DFT results

HI adsorbed on Mo(110) precovered with 2.7 CH2CHCH2 per nm² (1.12 nm² cell) was studied in rev-vdW-DF2, where its shortest bond from adsorbate I to surface Mo equals 2.80 Å and its I-H bond length within the adsorbate equals 1.82 Å.